Calculated properties

formula  space group  case  theory  remark  result
NbTaN2  Pm  -2% uniaxial strain along [100]  DFT (PBEsol)  -  DOS within ~0.4 eV of EF 0.139 states/eV per atom; strain energy Es 6.297 meV atom⁻¹; uniaxial stress σ (positive in tension) -8.780 GPa
Ir3Nb4P8  P-4m2  -  DFT (PBE)  -  DOS within ~0.4 eV of EF 0.443 states/eV per atom
Co7Hf4Ge6  Im-3m  +2.4% biaxial strain in the (110) plane, other dimensions held  DFT (PBE)  doubtful: the average over energy may be far from the value at the Fermi level itself, and can even change the other way  DOS within ~0.4 eV of EF 0.486 states/eV per atom
tantalum diboride  P63/mmc  -  r2SCAN meta-GGA  -  DOS within ~0.4 eV of EF 0.088 states/eV per atom
GaIn5Sb6  C2/m  at 1 GPa  rSCAN  doubtful  DOS within ~0.4 eV of EF 0.506 states/eV per atom
ZrHfN2  P-6m2  +3% biaxial strain in the (0001) plane  DFT (PBE)  -  DOS within ~0.4 eV of EF 0.241 states/eV per atom; strain energy Es 37.33 meV atom⁻¹; average in-plane stress (tensile positive) 16.11 GPa
NbW  Pm-3m  -  DFT (PBEsol)  -  DOS within ~0.4 eV of EF 0.678 states/eV per atom
Hf3Ti2MoN6  Pm  -2.4% biaxial strain in the (010) plane  r2SCAN meta-GGA  -  DOS within ~0.4 eV of EF 0.381 states/eV per atom; average in-plane stress (tensile positive) -14.18 GPa
Ni5Co4Fe2Mn  Pmmm  -  DFT (PBEsol)  -  DOS within ~0.4 eV of EF 1.042 states/eV per atom; spin polarization near EF -15.79 %; largest atomic spin magnetic moment 2.688 Bohr magnetons
Rh6B2Sn5  P-62m  +1.6% uniaxial strain along [11-20]  PBEsol+SOC  -  DOS within ~0.4 eV of EF 0.313 states/eV per atom
Sn2Si5C2Ge5  R3m  +2% uniaxial strain along [0001]  r2SCAN meta-GGA  -  DOS within ~0.4 eV of EF 0.105 states/eV per atom
MoWRe2Te8  Pm  at 3 GPa  r2SCAN+rVV10  -  DOS within ~0.4 eV of EF 0.363 states/eV per atom